Simulation summary

LiBiZr2O6 in R3 by MACE-MPA-0 (machine-learned potential) => shear modulus (VRH average) 34.52 GPa, Young's modulus (Voigt–Reuss–Hill average) 90.80 GPa, C11 149.4 GPa, C12 59.38 GPa, C13 40.58 GPa, C33 157.9 GPa
Ti1 Zn3 Zr2 in P4/mmm, no. 123 by PET-MAD-S 1.6 (machine-learned potential) => shear modulus (VRH average) 27.48 GPa, Young's modulus (Voigt–Reuss–Hill average) 76.05 GPa, C11 122.4 GPa, C12 102.1 GPa, C13 102.4 GPa, C33 124.6 GPa
Al1 Nb1 Rh2 in P4/mmm, no. 123 by PET-OMat-S (machine-learned potential) => shear modulus (VRH average) 99.36 GPa, Young's modulus (Voigt–Reuss–Hill average) 256.6 GPa, C11 351.0 GPa, C12 110.9 GPa, C13 150.7 GPa, C33 317.7 GPa
Bi1 O8 V2 Y1 in I-4m2, no. 119 by HSE06 => shear modulus (VRH average) 46.27 GPa, Young's modulus (Voigt–Reuss–Hill average) 124.1 GPa, enthalpy of mixing ΔH_mix from the I41/amd end members BiVO₄ and YVO₄ 5.07 meV per atom, Poisson's ratio (Voigt–Reuss–Hill average) 0.341, longitudinal wave speed c_L in a polycrystal 6.013 km s⁻¹, S-wave velocity of the polycrystalline material 2.954 km s⁻¹
Hg1 S2 Zn1 in I-42d, no. 122 by Stillinger-Weber (force field) => shear modulus (VRH average) 23.06 GPa, Young's modulus (Voigt–Reuss–Hill average) 62.74 GPa, C11 101.8 GPa, C12 63.19 GPa, C13 61.97 GPa, C33 95.86 GPa
Ga2 S2 Se2 Zn1 in P-42m, no. 111 by r2SCAN => shear modulus (VRH average) 32.21 GPa, Young's modulus (Voigt–Reuss–Hill average) 80.89 GPa, C11 84.27 GPa, C12 50.05 GPa, C13 38.26 GPa, C33 77.58 GPa
Ca2GaAl2 in C2/m by PET-OMat-S (machine-learned potential) => shear modulus (VRH average) 27.18 GPa, Young's modulus (Voigt–Reuss–Hill average) 67.39 GPa, Poisson's ratio (Voigt–Reuss–Hill average) 0.240, longitudinal wave speed c_L in a polycrystal 5.353 km s⁻¹, S-wave velocity of the polycrystalline material 3.131 km s⁻¹, Debye temperature (elastic) 356.3 K
PtPdSi2 in P21/m by PET-MAD-S 1.6 (machine-learned potential) => shear modulus (VRH average) 69.22 GPa, Young's modulus (Voigt–Reuss–Hill average) 181.0 GPa, Poisson's ratio (Voigt–Reuss–Hill average) 0.307, longitudinal wave speed c_L in a polycrystal 5.008 km s⁻¹, S-wave velocity of the polycrystalline material 2.641 km s⁻¹, Debye temperature (elastic) 356.7 K
pseudobrookite-type Sc₂TiO₅ by rigid-ion Morse (force field) => shear modulus (VRH average) 70.66 GPa, Young's modulus (Voigt–Reuss–Hill average) 187.1 GPa, Poisson's ratio (Voigt–Reuss–Hill average) 0.324, longitudinal wave speed c_L in a polycrystal 8.734 km s⁻¹, S-wave velocity of the polycrystalline material 4.459 km s⁻¹, Debye temperature (elastic) 637.2 K
LaCe3Co2Ni2N2 in Fmmm by SevenNet-l3i5 (machine-learned potential) => shear modulus (VRH average) 30.14 GPa, Young's modulus (Voigt–Reuss–Hill average) 82.67 GPa, max. Γ phonon freq. (computed cell) 609.6 cm⁻¹, enthalpy of mixing ΔH_mix from the P4/mmm end members La₂CoNiN and Ce₂CoNiN 8.542 meV per atom, Poisson's ratio (Voigt–Reuss–Hill average) 0.372, longitudinal wave speed c_L in a polycrystal 4.384 km s⁻¹
Cr2Co5NiS8 in I-4m2 by PET-OMat-S (machine-learned potential) => shear modulus (VRH average) 22.98 GPa, Young's modulus (Voigt–Reuss–Hill average) 60.47 GPa, max. Γ phonon freq. (computed cell) 461.6 cm⁻¹, enthalpy of mixing ΔH_mix from the P-43m end members CrNi₃S₄ and CrCo₃S₄ -2.865 meV per atom, Poisson's ratio (Voigt–Reuss–Hill average) 0.315, longitudinal wave speed c_L in a polycrystal 4.436 km s⁻¹
Mo1 O4 Sm1 in I4₁/amd, no. 141 by MACE-MPA-0 (machine-learned potential) => shear modulus (VRH average) 21.55 GPa, Young's modulus (Voigt–Reuss–Hill average) 60.75 GPa, C11 122.0 GPa, C12 104.1 GPa, C13 81.04 GPa, C33 269.7 GPa
NiCuAl4 in P-3m1 by MACE-MPA-0 (machine-learned potential) => shear modulus (VRH average) 33.70 GPa, Young's modulus (Voigt–Reuss–Hill average) 90.67 GPa, C11 121.8 GPa, C12 77.09 GPa, C13 72.03 GPa, C33 215.6 GPa
As1 Ga2 In2 N3 in Cm, no. 8 by PET-OMat-S (machine-learned potential) => shear modulus (VRH average) 44.17 GPa, Young's modulus (Voigt–Reuss–Hill average) 113.7 GPa, Poisson's ratio (Voigt–Reuss–Hill average) 0.286, calculated Vickers hardness (empirical relation) 6.670 GPa, longitudinal wave speed c_L in a polycrystal 4.925 km s⁻¹, S-wave velocity of the polycrystalline material 2.694 km s⁻¹
As3 Be2 Ge2 P1 in C2, no. 5 by SevenNet-0 (machine-learned potential) => shear modulus (VRH average) 23.93 GPa, Young's modulus (Voigt–Reuss–Hill average) 64.05 GPa, Poisson's ratio (Voigt–Reuss–Hill average) 0.338
Sr6Si2SO in C2/m by PBEsol => shear modulus (VRH average) 18.54 GPa, Young's modulus (Voigt–Reuss–Hill average) 48.36 GPa, max. Γ phonon freq. (computed cell) 315.3 cm⁻¹, Poisson's ratio (Voigt–Reuss–Hill average) 0.304, longitudinal wave speed c_L in a polycrystal 4.258 km s⁻¹, S-wave velocity of the polycrystalline material 2.258 km s⁻¹
Co1 F6 K1 Rb1 in F-43m, no. 216 by CHGNet 0.3.0 (machine-learned potential) => shear modulus (VRH average) 5.83 GPa, Young's modulus (Voigt–Reuss–Hill average) 16.02 GPa, max. Γ phonon freq. (computed cell) 423.6 cm⁻¹, enthalpy of mixing ΔH_mix from the Fm-3m end members Rb₂CoF₆ and K₂CoF₆ 1.726 meV per atom, Poisson's ratio (Voigt–Reuss–Hill average) 0.373, longitudinal wave speed c_L in a polycrystal 2.984 km s⁻¹
PdCu4Zn5 in P4/mmm by MACE-MPA-0 (machine-learned potential) => shear modulus (VRH average) 34.16 GPa, Young's modulus (Voigt–Reuss–Hill average) 93.21 GPa, C11 124.3 GPa, C12 110.9 GPa, C13 107.8 GPa, C33 128.6 GPa
CoPtF6 in P-31c by AM05 => shear modulus (VRH average) 31.41 GPa, Young's modulus (Voigt–Reuss–Hill average) 82.27 GPa, C11 100.4 GPa, C12 51.48 GPa, C13 59.93 GPa
Co1 Cu6 Ni1 in P3m1, no. 156 by SevenNet-l3i5 (machine-learned potential) => shear modulus (VRH average) 51.92 GPa, Young's modulus (Voigt–Reuss–Hill average) 141.1 GPa, C11 242.7 GPa, C12 145.2 GPa, C13 112.4 GPa, C33 279.9 GPa
Ir1 Mn1 Sn1 Ti1 in F-43m, no. 216 by PBEsol => shear modulus (VRH average) 102.9 GPa, Young's modulus (Voigt–Reuss–Hill average) 267.1 GPa, C11 346.8 GPa, C12 157.4 GPa, C44 108.8 GPa
Zr3PdPtNiAl3 in P-6 by MACE-MPA-0 (machine-learned potential) => shear modulus (VRH average) 40.92 GPa, Young's modulus (Voigt–Reuss–Hill average) 111.3 GPa, max. Γ phonon freq. (computed cell) 294.7 cm⁻¹, Poisson's ratio (Voigt–Reuss–Hill average) 0.360, longitudinal wave speed c_L in a polycrystal 4.956 km s⁻¹, S-wave velocity of the polycrystalline material 2.316 km s⁻¹
La2Sc3 in R-3m by PET-OMat-S (machine-learned potential) => shear modulus (VRH average) 22.85 GPa, Young's modulus (Voigt–Reuss–Hill average) 56.43 GPa, C11 75.86 GPa, C12 22.38 GPa, C13 14.16 GPa, C33 67.83 GPa
Ag8 Al3 Ga3 in Pm, no. 6 by PET-MAD-S 1.6 (machine-learned potential) => shear modulus (VRH average) 22.30 GPa, Young's modulus (Voigt–Reuss–Hill average) 61.44 GPa, max. Γ phonon freq. (computed cell) 281.9 cm⁻¹, enthalpy of mixing ΔH_mix from the R3m end members Ag₄Al₃ and Ag₄Ga₃ 3.271 meV per atom, Poisson's ratio (Voigt–Reuss–Hill average) 0.378, longitudinal wave speed c_L in a polycrystal 3.732 km s⁻¹
Al2SnTe in I-42d by SevenNet-0 (machine-learned potential) => shear modulus (VRH average) 11.83 GPa, Young's modulus (Voigt–Reuss–Hill average) 32.33 GPa, C11 53.02 GPa, C12 33.43 GPa, C13 34.36 GPa, C33 52.71 GPa
Li1 Lu1 S1 Se1 in P1, no. 1 by PET-MAD-S 1.6 (machine-learned potential) => shear modulus (VRH average) 32.78 GPa, Young's modulus (Voigt–Reuss–Hill average) 80.38 GPa, max. Γ phonon freq. (computed cell) 284.0 cm⁻¹, enthalpy of mixing ΔH_mix from the R-3m end members LiLuS₂ and LiLuSe₂ 5.842 meV per atom, Poisson's ratio (Voigt–Reuss–Hill average) 0.226, longitudinal wave speed c_L in a polycrystal 3.966 km s⁻¹
Br1 Cl1 P2 Zn4 in I-4, no. 82 by r2SCAN => shear modulus (VRH average) 17.33 GPa, Young's modulus (Voigt–Reuss–Hill average) 46.47 GPa, max. Γ phonon freq. (computed cell) 421.1 cm⁻¹, enthalpy of mixing ΔH_mix from the I-42d end members Zn₂PBr and Zn₂PCl 2.972 meV per atom, Poisson's ratio (Voigt–Reuss–Hill average) 0.341, longitudinal wave speed c_L in a polycrystal 4.217 km s⁻¹
Co2 Fe3 Ni6 Pt1 in P3m1, no. 156 by MACE-MPA-0 (machine-learned potential) => shear modulus (VRH average) 78.18 GPa, Young's modulus (Voigt–Reuss–Hill average) 205.1 GPa, C11 318.9 GPa, C12 129.3 GPa, C13 103.3 GPa, C33 323.3 GPa
Co1 Pt1 in P4/nmm, no. 129 by PET-OMat-S (machine-learned potential) => shear modulus (VRH average) 90.71 GPa, Young's modulus (Voigt–Reuss–Hill average) 237.6 GPa, C11 382.4 GPa, C12 103.2 GPa, C13 158.9 GPa, C33 272.4 GPa; vs observed: Co1 Pt1 (phase not stated): Young's modulus = 196.13 GPa (tempered after quenching, partly ordered)
Al8 C1 N4 S2 Si1 in Amm2, no. 38 by PET-OMat-S (machine-learned potential) => shear modulus (VRH average) 68.97 GPa, Young's modulus (Voigt–Reuss–Hill average) 174.2 GPa, max. Γ phonon freq. (computed cell) 738.0 cm⁻¹, enthalpy of mixing ΔH_mix from the I-42m end members Al₄CN₂S and Al₄SiN₂S 28.47 meV per atom, Poisson's ratio (Voigt–Reuss–Hill average) 0.263, longitudinal wave speed c_L in a polycrystal 8.790 km s⁻¹
Ga1 Hf2 In4 in P4/mbm, no. 127 by PET-OMAD-S (machine-learned potential) => shear modulus (VRH average) 48.49 GPa, Young's modulus (Voigt–Reuss–Hill average) 121.3 GPa, C11 132.7 GPa, C12 46.08 GPa, C13 53.42 GPa, C33 162.1 GPa
L-LiTa₃O₈ by PBEsol => shear modulus (VRH average) 66.54 GPa, Young's modulus (Voigt–Reuss–Hill average) 167.3 GPa, max. Γ phonon freq. (computed cell) 909.5 cm⁻¹, Poisson's ratio (Voigt–Reuss–Hill average) 0.257, longitudinal wave speed c_L in a polycrystal 4.972 km s⁻¹, S-wave velocity of the polycrystalline material 2.844 km s⁻¹